r²SCAN run on 2H-MoS2 (space group P63/mmc), interstitial H, 2H polytype, at the measured lattice, charge -1 (remark: such values missed their lab check, which had only other elements) finished: initial-state S 2p binding-energy shift from the perfect crystal (one atom 1.4 Å from the defect's centre) = -0.09 eV, initial-state S 2p binding-energy shift from the perfect crystal (mean over 2 atoms 2.4 Å from the defect's centre) = -0.29 eV, initial-state S 2p binding-energy shift from the perfect crystal (mean over 2 atoms 2.6 Å from the defect's centre) = -0.15 eV, initial-state Mo 3d binding-energy shift from the perfect crystal (mean over 2 atoms 3.0 Å from the defect's centre) = -0.46 eV, initial-state S 2p binding-energy shift from the perfect crystal (one atom 3.1 Å from the defect's centre) = -0.14 eV, initial-state Mo 3d binding-energy shift from the perfect crystal (one atom 3.5 Å from the defect's centre) = -0.32 eV